First-principles data

With r2SCAN+rVV10, against HSE06's band edges, we obtain for a Zn substitutional on Al (ZnAl) in Al$_2$Te$_2$Se (space group No. 9) a zinc acceptor ionization energy of 0.63 eV and an ionisation energy of the defect's deepest level with respect to the closer band edge of 0.63 eV.